First-principles data

Within DFT-HSE06, an N atom (bonded to 2 H at 1.01 to 1.04 Å and 2 Si at 1.77 to 1.93 Å; 4.1 Å from the defect's centre; 1.4 Å into the amorphous Si3N4 from the interface at the N face (000-1) of Al0.25Ga0.75N) at an N vacancy (charge +3; 3.7 Å into the amorphous Si3N4 from the interface at the N face (000-1) of Al0.25Ga0.75N) in a stack of Si₃N₄/Al₀.₂₅Ga₀.₇₅N (polar faces) (remark: one small model of the interface; includes a wider rearrangement of the stack; atoms move off their sites; a bond of the stack has broken) is found to have a ground-state intrinsic atomic orbital charge q_IAO of N of -0.85 e.

An N atom (bonded to 4 Si at 1.84 to 2.01 Å; 4.4 Å from the defect's centre; 5.3 Å into the amorphous Si3N4 from the other interface) at an N vacancy (charge +1; 6.2 Å into the amorphous Si3N4 from the interface) in a stack of SiO₂/Si₃N₄ interface was studied in DFT-HSE06 (remark: one small model of the interface), where its ground-state intrinsic atomic orbital charge q_IAO of N equals -1.00 e.